Calculated properties

Re3Ir in Pm-3m (-2% biaxial strain in the (001) plane) was studied in PBEsol, where its electronic density of states near the Fermi level (within about 0.2 eV) equals 0.721 states/eV per atom, its average Fermi velocity equals 5.600 10⁵ m/s, its E(ε) − E(0) equals 23.44 meV/atom and its mean biaxial stress (tension positive) equals -13.29 GPa.

Within MGGAC, Ag3SF2 in Immm is found to have an electronic density of states near the Fermi level (within about 0.2 eV) of 0.313 states/eV per atom.

Within WC, LaCdIn2Al4 in P4/mmm (+3% uniaxial strain along [110]) is found to have an electronic density of states near the Fermi level (within about 0.2 eV) of 0.384 states/eV per atom.

Within LAK, Sn2Se3Te in P3m1 is found to have an electronic density of states near the Fermi level (within about 0.2 eV) of 0.477 states/eV per atom.

Mn2Fe5Al in I4/mmm was studied in LDA (VWN), where its electronic density of states near the Fermi level (within about 0.2 eV) equals 1.263 states/eV per atom, its spin polarization P close to the Fermi level equals 50.48 % and its maximum spin magnetic moment on a single atom equals 2.400 Bohr magnetons.

InTe in Fm-3m (+1% uniaxial strain along [110]) was studied in PBEsol, where its electronic density of states near the Fermi level (within about 0.2 eV) equals 0.463 states/eV per atom, its average Fermi velocity equals 10.06 10⁵ m/s, its E(ε) − E(0) equals 0.389 meV/atom and its uniaxial tensile stress (negative in compression) equals 0.419 GPa.

Within r²SCAN, TiIr in P4/mmm (+1.8% shear strain between [001] and [100]) is found to have an electronic density of states near the Fermi level (within about 0.2 eV) of 0.880 states/eV per atom, an average Fermi velocity of 4.506 10⁵ m/s, an E(ε) − E(0) of 1.205 meV/atom and a tangential stress of 1.452 GPa.

Ru4ZnGa5 in P4/mmm was studied in HSE06, where its electronic density of states near the Fermi level (within about 0.2 eV) equals 0.274 states/eV per atom.

Within r²SCAN, VMn2GaO6 in R3 is found to have an electronic density of states near the Fermi level (within about 0.2 eV) of 0.245 states/eV per atom, a spin polarization P close to the Fermi level of 100 % and a maximum spin magnetic moment on a single atom of 4.142 Bohr magnetons.

ZrTiZnGa in I-4m2 (-3.6% biaxial strain in the (001) plane) was studied in v2-sregTM, where its electronic density of states near the Fermi level (within about 0.2 eV) equals 0.770 states/eV per atom and its average Fermi velocity equals 3.769 10⁵ m/s.

Within optPBE-vdW, Nb5CuAl4 in P4/mmm (+0.8% biaxial strain in the (110) plane) is found to have an electronic density of states near the Fermi level (within about 0.2 eV) of 0.608 states/eV per atom, an E(ε) − E(0) of 0.204 meV/atom and a mean biaxial stress (tension positive) of 0.425 GPa.

TiS in P-6m2 (+1.6% biaxial strain in the (11-20) plane) was studied in PBEsol, where its electronic density of states near the Fermi level (within about 0.2 eV) equals 0.173 states/eV per atom, its average Fermi velocity equals 2.121 10⁵ m/s, its E(ε) − E(0) equals 7.343 meV/atom and its mean biaxial stress (tension positive) equals 5.155 GPa.

Within r²SCAN, cubic BaFeO3 (+1.2% uniaxial strain along [001]) is found to have an electronic density of states near the Fermi level (within about 0.2 eV) of 0.130 states/eV per atom, a spin polarization P close to the Fermi level of 72.47 %, a maximum spin magnetic moment on a single atom of 3.458 Bohr magnetons, an E(ε) − E(0) of 0.739 meV/atom and a uniaxial tensile stress (negative in compression) of 1.894 GPa.

Au2AgCu2Sn2 in C2/m (on the lattice of Au2AgCu2Ga2) was studied in PBEsol, where its electronic density of states near the Fermi level (within about 0.2 eV) equals 0.253 states/eV per atom.

HfMoN2 in P-6m2 was studied in PBEsol, where its electronic density of states near the Fermi level (within about 0.2 eV) equals 0.373 states/eV per atom.

Nb2AlC MAX phase in P63/mmc (+3.6% shear strain between [1-100] and [11-20]) was studied in optPBE-vdW, where its electronic density of states near the Fermi level (within about 0.2 eV) equals 0.413 states/eV per atom, its E(ε) − E(0) equals 6.197 meV/atom and its tangential stress equals 3.636 GPa.